We ran optB88-vdW on TiS₂ (titanium(IV) sulfide) (#164) and found that its density of states within about 0.2 eV of the Fermi level is 0.141 states/eV per atom. We ran LDA on ReMoS₂Te₂ (#156) and found that its density of states within about 0.2 eV of the Fermi level is 0.474 states/eV per atom. We ran WC on Ag2MnSn (Fm-3m) and found that its density of states within about 0.2 eV of the Fermi level is 0.310 states/eV per atom, its mean Fermi velocity is 7.467 10⁵ m/s, its spin polarisation near the Fermi level is -32.86 % and its largest spin moment on one atom is 4.153 μB. When InAl₃ (#194) is calculated with SCAN (remark: doubtful), the density of states within about 0.2 eV of the Fermi level is 0.364 states/eV per atom. When HfZrVN₃ (#156) is calculated with r²SCAN (remark: doubtful), the density of states within about 0.2 eV of the Fermi level is 0.499 states/eV per atom. We ran PBE on Co2SiGe (Pmc21) and found that its density of states within about 0.2 eV of the Fermi level is 0.701 states/eV per atom. We ran PBEsol on rock-salt zirconium mononitride (#225) (-3% isotropic strain within the (001) plane) and found that its density of states within about 0.2 eV of the Fermi level is 0.320 states/eV per atom and its mean Fermi velocity is 10.26 10⁵ m/s. We ran PBE on MgPb (#194) and found that its density of states within about 0.2 eV of the Fermi level is 0.525 states/eV per atom and its mean Fermi velocity is 8.044 10⁵ m/s. When WCrGe₂Si₂ (#38) (+3% isotropic strain within the (001) plane) is calculated with PBEsol (remark: doubtful), the density of states within about 0.2 eV of the Fermi level is 0.191 states/eV per atom. When Cu₂ZnSnO₄ (#99) (external pressure of 3 GPa) is calculated with r2SCAN+D3(BJ), the density of states within about 0.2 eV of the Fermi level is 0.244 states/eV per atom. When zinc-blende gallium bismuthide (uniaxial [001] strain of +0.8%) is calculated with WC (remark: doubtful: the k-mesh, or the interpolation on it, may be too coarse), the density of states within about 0.2 eV of the Fermi level is 0.118 states/eV per atom. We ran PBE on Sn₅C₃ (#215) and found that its density of states within about 0.2 eV of the Fermi level is 0.225 states/eV per atom. When Ba₂TaIrO₆ (#123) is calculated with PBEsol, the density of states within about 0.2 eV of the Fermi level is 0.269 states/eV per atom. We ran PBEsol on L12 PtFe₃ (#221) and found that its density of states within about 0.2 eV of the Fermi level is 1.157 states/eV per atom, its mean Fermi velocity is 3.181 10⁵ m/s, its spin polarisation near the Fermi level is -37.01 %, its shear modulus (Hill average) is 59.51 GPa, its Young's modulus (Hill average) is 161.8 GPa and its elastic constant C11 is 225.2 GPa. We ran PBE on WCo₇ (#25) (+0.5% isotropic strain within the (100) plane) and found that its density of states within about 0.2 eV of the Fermi level is 1.074 states/eV per atom, its spin polarisation near the Fermi level is -35.48 %, its largest spin moment on one atom is 1.648 μB, its energy relative to the unstrained cell is 0.713 meV/atom and its mean in-plane stress, positive in tension is 1.881 GPa. When TaSn₂S₃Se₃ (#156) (external pressure of 0.5 GPa) is calculated with PBEsol, the density of states within about 0.2 eV of the Fermi level is 0.250 states/eV per atom. We ran PBEsol on antifluorite magnesium plumbide (+3% uniaxial deformation along [001], cell otherwise fixed) and found that its density of states within about 0.2 eV of the Fermi level is 0.114 states/eV per atom, its energy relative to the unstrained cell is 4.454 meV/atom and its uniaxial stress, positive in tension is 1.789 GPa. When ZrMoNiSi₂ (#119) is calculated with r²SCAN, the density of states within about 0.2 eV of the Fermi level is 0.637 states/eV per atom. We ran PBE on La₂FeGaO₆ (#148) (in the unit cell of La₂FeAlO₆) and found that its density of states within about 0.2 eV of the Fermi level is 0.655 states/eV per atom, its spin polarisation near the Fermi level is -47.47 % and its largest spin moment on one atom is 2.333 μB. When WMoN2 (P-3m1) is calculated with PBEsol+SOC, the density of states within about 0.2 eV of the Fermi level is 0.437 states/eV per atom and the mean Fermi velocity is 7.228 10⁵ m/s. We ran PBEsol on VTi₂NiSi₄ (#6) (remark: doubtful: the average over energy may be far from the value at the Fermi level itself, and can even change the other way) and found that its density of states within about 0.2 eV of the Fermi level is 0.544 states/eV per atom. When Ba-122 (Ba-122) (-1% isotropic strain within the (001) plane) is calculated with revPBE (remark: doubtful), the density of states within about 0.2 eV of the Fermi level is 0.700 states/eV per atom. We ran PBE on Au₄MnO₄ (#121) (uniaxial [001] strain of +0.75%) and found that its density of states within about 0.2 eV of the Fermi level is 0.404 states/eV per atom, its spin polarisation near the Fermi level is 61.13 %, its largest spin moment on one atom is 0.637 μB, its energy relative to the unstrained cell is 0.098 meV/atom and its uniaxial stress, positive in tension is 0.416 GPa. We ran PBE on GeP₃ (germanium triphosphide) (#166) (external pressure of 2 GPa) and found that its density of states within about 0.2 eV of the Fermi level is 0.212 states/eV per atom. We ran PBE on LaNi₂Si₂ (#139) and found that its density of states within about 0.2 eV of the Fermi level is 0.761 states/eV per atom, its Drude plasma energy (mean over directions) is 4.519 eV, its Drude plasma energy (in the basal plane) is 4.132 eV, its Drude plasma energy (along c) is 5.207 eV, its resistivity times mean free path, ρλ (mean over directions) is 11.50 10⁻¹⁶ Ω m² and its resistivity times mean free path, ρλ (in the basal plane) is 12.68 10⁻¹⁶ Ω m². We ran r²SCAN on YbSi (#63) (+2% isotropic strain within the (100) plane) and found that its density of states within about 0.2 eV of the Fermi level is 0.320 states/eV per atom, its energy relative to the unstrained cell is 7.089 meV/atom and its mean in-plane stress, positive in tension is 2.395 GPa. When MoReSe₄ (#187) is calculated with rSCAN, the density of states within about 0.2 eV of the Fermi level is 0.605 states/eV per atom. When B82 Ni₂In (external pressure of 6 GPa) is calculated with LDA (remark: doubtful: the average over energy may be far from the value at the Fermi level itself, and can even change the other way), the density of states within about 0.2 eV of the Fermi level is 0.632 states/eV per atom. When PtCu₂ (#71) is calculated with LDA, the density of states within about 0.2 eV of the Fermi level is 0.400 states/eV per atom and the mean Fermi velocity is 6.611 10⁵ m/s. When gamma-Nb4N3 (I4/mmm) is calculated with r2SCAN+rVV10, the density of states within about 0.2 eV of the Fermi level is 0.367 states/eV per atom. We ran PBE on Pd₂Pt₃ (#166) and found that its density of states within about 0.2 eV of the Fermi level is 1.905 states/eV per atom. When Ga₂NP (#156) (in the unit cell of Al₂NP) is calculated with rSCAN, the density of states within about 0.2 eV of the Fermi level is 0.057 states/eV per atom.